First-principles data

| formula | case | method | remark | thermodynamically stable charge state for all Fermi levels in the In0.5Ga0.5As gap [e] |
|---|---|---|---|---|
| oxygen vacancy (V_O) close to the interface of arsenic-terminated In0.5Ga0.5As(001) with Al2O3 | in amorphous Al2O3, 2.8 Å from interface 1, where the upper (001) face of In0.5Ga0.5As, terminated by As, meets Al2O3 | HISS | one site in one model; shallow levels aren't counted | 0.00 |